Computed values

Sr2LuAsO6 in C2/m by DFT (r2SCAN) => calculated minimum direct energy gap 4.390 eV